First-principles data

AlMe3 adsorbed on bare α-Al2O3(0001), coverage 0.73 × 10¹⁴ cm⁻², molecular state
functional: RPA@PBEsol//r2SCAN+rVV10
remark: not checked against measurements; counts from the monomer, though the vapour can be largely dimers; at best metastable, as a reacted form is lower in r2SCAN+rVV10
adsorption energy (negative if bound): -3.43 eV

one Na interstitial in FSG (SiOF) with 7% F, q = +1, midgap Fermi level, mean over the most stable site in each supercell
functional: DD-PBE0 on r2SCAN geometries
remark: not checked against measurements; the glass is a bond-switching model
solution energy referenced to the isolated Na atom: -3.56 eV

tetragonal (P42/nmc) phase of Hf0.5Zr0.5O2 doped with Nd on 12.5% of cation sites, with 3.12% of the O sites vacant for charge compensation, 0 GPa, Hf14Zr14Nd4O62 quasirandom supercell, single configuration
functional: DFT (r2SCAN)
remark: not checked against measurements; the tetragonal cell is distorted, and is tetragonal only on average; 4f levels left out
computed energy gap (counting any defect levels): 4.46 eV

AlAgLi2 [F-43m]
functional: DFT (r2SCAN)
remark: not checked against measurements
electron-phonon coupling constant λ: 0.371
transport lambda from the Eliashberg transport spectral function, 2∫α²_trF(ω)/ω dω: 0.375
logarithmically averaged phonon energy ħω_log: 19.5 meV

a-HfO2/1L-MoS2 heterostructure, Hf atom (bonded to 5 O at 1.93 to 2.13 Å; 2.6 Å from the defect's centre; 2.2 Å into the amorphous HfO2 from the interface) at an O vacancy (charge +2; 2.1 Å into the amorphous HfO2 from the interface) in a stack
functional: HSE06 ΔSCF on HSE06+D3(BJ) geometries
remark: atoms' shifts narrowly missed their lab check; one small model of the interface; the frozen core made Hf's shifts 21% too large in test molecules
ΔBE (Hf 4f, same atom, with defect minus without): 0.45 eV

quartz (silica) [P3221], complex formed by a S atom occupying an O lattice site and an O-site vacancy (S_O–V_O), total magnetic moment 1 μB for q = -1 and 0 μB for q = -2, metastable configuration at q = -2
functional: DD-r2SCAN
remark: the same atoms are lower as another defect
mass-weighted atomic displacement between the relaxed -1 and -2 charge states: 4.59 amu^½ Å
ΔR_max between charge states -1 and -2: 0.58 Å

MoH(EtCp) adsorbed on Mo(110)
functional: rev-vdW-DF2
remark: this method missed its lab check
formation energy relative to Mo(s), CH4(g) and H2(g): 4.88 eV

isolated Be⁰–Zn⁰ atom pair, lowest state found, E(AB) − E(A) − E(B)
functional: scalar-relativistic PBE0
remark: not checked against measurements
pair interaction energy at an interatomic distance of 2.4 Å: -0.001 eV

unimolecular decomposition ZrF2(NH2)⁻ → F + ZrF(NH2)⁻ in vacuum
functional: ωB97M-V//ωB97X-D3(BJ)
remark: not checked against measurements
fragmentation energy at 0 K: 6.82 eV

V interstitial in a-Ta4N5, atom relaxed after insertion at the largest voids, unweighted mean over sites
functional: DFT (r2SCAN)
remark: this method missed its lab check; a learned potential made the glass; the electronic state varies in some hops; the glass settled further at some sites; single hops understate the barrier to diffusion
minimum single-hop barrier: 1.21 eV
saddle-point solution energy of the lowest-barrier hop vs. bulk V: 0.84 eV

rhodium aluminide [Pm-3m], H_i migration
functional: DFT (r2SCAN)
remark: not checked against measurements
Em (3D diffusion, without ZPE): 0.35 eV
zero-point-corrected energy barrier to three-dimensional migration: 0.36 eV

am-HfO2 with a surface OH concentration of 6.7 per nm², surface Hf atom (bonded to 6 O, and to I of the adsorbate; 3.2 Å below the adsorbate-free surface's top heavy atom) beside reacted HI (split into I (on Hf) and H (on O)), adsorption density 0.84 nm⁻²
functional: r2SCAN ΔSCF on r2SCAN+rVV10 geometries
remark: its lab check passed, but had no case like this; one small patch, and a learned potential made the glass; its calibration, in a metal, may not carry over; other products may be lower; less sure for a transition metal in a compound
EB(Hf 4f7/2) (adsorbate-free surface E_vac = 0, calibrated to one experimental line): 20.77 eV